First-principles data

compound  space group  system  method  calculated bandgap energy [eV]
AgPt₂Zn  I-4m2  using the RhPt₂Zn cell parameters  rev-vdW-DF2  0.0
TaAu₃  P4/mmm  -  r²SCAN+SOC  0.0
Ag2B2SSe3  C2  -  HISS  2.9
ScRhAgAu  Pmmm  -  HSEsol  0.0